Computed values

HSE06 (partly with r2SCAN force constants) + T-matrix and Boltzmann transport gives the point defect P_Hf in m-hafnium dioxide (q = +1, P relaxed off-site, no electron–phonon scattering, defect density 1e20 cm⁻³, isotropic average) (remark: the same calculation in r2SCAN missed its lab check on dopants that give free carriers; the defect's scattering is probably a little low; the host's anharmonic force constants fit less well than usual) a phonon thermal conductivity at 300 K with defect-induced force-constant changes but no mass difference of 8.53 W/(m·K).
transition-state theory on r2SCAN+rVV10 gives the reaction Mo-[C3H7Si]* + MoCl5 → Mo-MoCl4* + [C3H7Si]Cl at a full inhibitor layer of trichloro(propyl)silane (bound by Si(nPr)Cl3 → SiC3H7* + 3 Cl*; 2.0 per nm²) on bare Mo(110) (1.54 nm² cell, gas at 10 Pa) (remark: not checked against measurements; a higher saddle may lie on the way; from a constrained structure, not a true saddle; other bonds change too; the product can fall back, so it assumes a further step that takes 1 s; with estimated vibrations) a log10(net TOF / s⁻¹) at 250 °C, without competing reactions of -5.0, a log10(net TOF / s⁻¹) at 400 °C, without competing reactions of 0.1 and a log10(net TOF / s⁻¹) at 550 °C, without competing reactions of 2.7.
r²SCAN predicts that an H atom (neighbours Zn at 1.63 Å (which has 3 O), Ga at 1.80 Å (4 O); nearest O at 2.51 and 2.52 Å) at interstitial H (charge -1; as H on metal; nearest metals Zn at 1.6 Å, Ga at 1.8 Å, Zn at 2.8 Å, Zn at 2.9 Å and Ga at 2.9 Å) in amorphous In-Ga-Zn-O (In:Ga:Zn = 1:3:2) (remark: such values missed their lab check, which had only other elements; a learned potential made the glass; usually not the lowest form at this charge) has a ²H quadrupole coupling constant C_Q of 0.066 MHz and a quadrupolar asymmetry of 0.32.
r2SCAN+rVV10 predicts that pyridine adsorbed on bare RuAl(110) (molecular adsorption, coverage 1.00 nm⁻²) (remark: this method missed its lab check) has a binding energy to the surface (negative if bound) of -2.18 eV.